compound	space group	theory	bulk modulus B_0 [GPa]	experiment
Ba2SiS4	Ama2	PBEsol	34	-
SrCaLa2Au	P4/mmm	MACE-MPA-0 (machine-learned potential)	26	-
BaW2O6	C2/m	PET-MAD-S 1.6 (machine-learned potential)	105	-
MgCd4Hg3S8	P3m1	PET-MAD-S 1.6+D3(BJ) (machine-learned potential)	60	-
B1 LiH	-	PET-OMAD-S (machine-learned potential)	37	bulk modulus 31.67 GPa (single crystal, 298 K, natural Li isotopes, adiabatic)
Rh3Pt3Au2Zn4	I4/mmm	PET-OMAD-S (machine-learned potential)	196	-
Ti2Ru4RhAl3	P4mm	PET-OMat-S (machine-learned potential)	197	-
Y3Sc2GaN6	C2/m	MACE-MPA-0 (machine-learned potential)	171	-
AgInS2	P3m1	r2SCAN	72	AgInS2 (chalcopyrite, I-42d): bulk modulus 54.1 GPa
MgCd3Se4	P-43m	PBEsol	51	-
Ti6Se5O	P-62m	HSE06	141	-
Ag2LuGaSe2Te2	C2	PET-MAD-S 1.6 (machine-learned potential)	45	-
In4Al2PAs5	P3m1	PET-MAD-S 1.6 (machine-learned potential)	62	-
CsSr2O6I	R3	SevenNet-0 (machine-learned potential)	58	-
V2IrC	R3m	PBEsol	296	-
KAg2AsCl6	R-3	PET-MAD-S 1.6 (machine-learned potential)	17	-
MgNbPt2	P4/mmm	LDA	199	-
IrRhPt10	C2/m	PET-OMAD-S (machine-learned potential)	281	-
ZrWS4	P2/m	HSE06+D3(BJ)	57	-
Rb2LaBiS4	P2/m	SevenNet-l3i5 (machine-learned potential)	37	-
PtCu2Al	Pmm2	PET-OMat-S (machine-learned potential)	156	-
Ba2AlO3Br	P4/nmm	PBEsol	37	-
Ba2SrZn2	P-3m1	MACE-MPA-0 (machine-learned potential)	19	-
Ru2CoAl3	P4/mmm	HSE06	213	-
BaRh2GeAs	I4mm	PBEsol	79	-
WNbMo6	Amm2	PET-OMAD-S (machine-learned potential)	251	-
MgCuP	F-43m	PET-OMAD-S (machine-learned potential)	87	-
Pt2Si	Fm-3m	PBEsol	235	-
In2GaPSb2	P3m1	PBEsol	51	-
Nb2Pt	P4/nmm	PBEsol	216	-
Rh4As4SeS3	R3	PET-OMAD-S+D3(BJ) (machine-learned potential)	157	-
Ir2NiCuAl4	Cmmm	PBEsol	194	-